DFT results

kesterite-type Cu₂ZnSnSe₄, Mo-on-Cu substitution (site 1 of 2), 1/8 substitution
functional: r²SCAN
unit-cell parameter a: 5.740 Å
unit cell dimension c: 11.49 Å
⟨dNN⟩ (dopant site, 4-fold coordination): 2.429 Å
relative change in volume per atom: 2.313 %

La2OSe2 (Cmc21), (110) surface, 4.0 Å film
functional: PBEsol
specific surface energy: 0.70 J/m2

phi-AgIn2 (I4/mcm), Sc substituting for Ag, 1 in 8
functional: PET-MAD-S 1.6 (machine-learned potential)
ΔE_sub: -0.59 eV

Zn₈Se₄TeS₃ (R3m, rhombohedral)
functional: AM05
mh* (harmonic average over directions): 0.281 m₀

LiSnS₂ (R3̄m, rhombohedral)
functional: rVV10
remark: doubtful: it includes the strain energy of another functional's geometry
E_f: -0.86 eV/atom

Cs₄RbCuSb₂ (R3̄m, rhombohedral), neutral Sb vacancy defect, simulation box of 32 atoms
functional: PBEsol
remark: doubtful: the moment doesn't fit the electron count, so bands are partly filled on this k-mesh
net magnetic moment of the simulation cell (spin only): 0.750 Bohr magnetons
max. atomic spin moment ms: 0.035 Bohr magnetons

Hf₂TaAlC₃ (R3m, rhombohedral), neutral Al vacancy defect, 28-atom supercell, referenced to the pure elements
functional: PBEsol
formation energy E_f: 4.03 eV

Hf2AlN MAX phase (P63/mmc), (11-20) surface, 7.9 Å film
functional: r2SCAN+SOC
D(E) averaged from about 0.2 eV below to about 0.2 eV above EF: 0.515 states/eV per atom

Zr₃Pt₄Sb₄ (I4̄2m, tetragonal)
functional: HSE06
calculated largest eigenvalue gap in the neighborhood of the Fermi level: 1.430 eV
calculated E_gap (HOMO-LUMO): 1.430 eV

Sb2STe2 (P2/m), sheet, 1 layer
functional: rev-vdW-DF2
conduction band minimum below the vacuum level: 4.89 eV

SnGeTe₂ (C2, monoclinic), Tl-on-Sn substitution (site 2 of 3), 1/9 substitution
functional: r²SCAN
remark: doubtful
ΔE_sub: -0.18 eV

LiNbO3-type LiUO₃(112̄0) surface, t_film = 8.1 Å
functional: PBEsol
specific surface energy: 1.03 J/m2

La₃Bi₂Se(101̄0) surface (P3̄m1, trigonal), t_film = 7.8 Å
functional: HSE03
remark: doubtful: it includes the strain energy of another functional's geometry
specific surface energy: 1.18 J/m2

NbW4S5Se5 (Cm)
functional: r2SCAN+D3(BJ)
D(E) averaged from about 0.4 eV below to about 0.4 eV above EF: 0.237 states/eV per atom

Cd3S2Te (Imm2), (100) surface, 4.3 Å film
functional: r²SCAN
E_vac − E_VBM: 6.01 eV

Hf2ZrN (Pnna)
functional: r²SCAN
V/N: 17.7 A^3/atom